Calculated properties

Formula & System & Functional & Effective coordination number (ECN) of Ge & d$_{mean}$(Ge), bond length [angstrom] & Effective coordination number (ECN) of Hf & d$_{mean}$(Hf), bond length [angstrom] & Effective coordination number (ECN) of Zr & d$_{mean}$(Zr), bond length [angstrom] \\
\hline
P42/nmc tetragonal Hf$_{0.5}$Zr$_{0.5}$O$_2$ containing 6.25% germanium and 6.25% cerium on the metal sites & relaxed lattice parameters and positions (zero stress), one Hf$_{14}$Zr$_{14}$Ge$_2$Ce$_2$O$_{64}$ SQS, no configurational averaging & r²SCAN+rVV10 & 4.0 & 1.790 & 6.7 & 2.142 & 6.9 & 2.161 \\